First-principles data

1. amorphous InGaZnO4 cooled from the melt at 270 K/ps, O atom (neighbours Zn at 1.89 Å (which has 4 O), Zn at 1.94 Å (4 O), Zn at 2.08 Å (5 O), In at 2.11 Å (6 O)), defect-free, melt-quenched sample 7, broadened by 1 eV, energy scale aligned to the experimental peak of ZnO: r2SCAN with a full core hole (remark: such values missed their lab check; a learned potential made the glass) O K-edge absorption onset at a cross section of 0.25 Mb 532.13 eV, intensity-weighted mean energy of the O K-edge absorption (528–548 eV) 538.88 eV, position of the 1st of 4 absorption peaks at the O K edge 533.9 eV, absorption peak position E_peak at the O K edge (peak 2 of 4) 536.2 eV, E_peak (O K-edge absorption, peak 3 of 4) 538.4 eV, 4th peak energy in O K-XANES (of 4 peaks) 545.5 eV